1. ordered Ga<sub>0.75</sub>Al<sub>0.25</sub>P (P-43m, #215), K interstitial (K<sub>i</sub>), an ordered alloy: r²SCAN (remark: this charge state isn't settled) nearest-neighbor K-P distance (charge state -1) 2.71 Å